Calculated properties

According to HSE06+D3, BiSBr in P21/m (+0.8% biaxial strain in the (100) plane) has a minimum optical phonon frequency ω<sub>min</sub> at the Γ point (imaginary modes negative) of 37.35 1/cm.
According to r²SCAN, ilmenite-type MnNiO<sub>3</sub> has a lattice constant a of 4.881 Å, a c-axis length of 13.52 Å, a crystal density of 5.775 g/cc and a mean nearest-neighbour (NN) spacing of 1.894 Å. When it is measured, a = 4.905, c = 13.582 Å (ilmenite).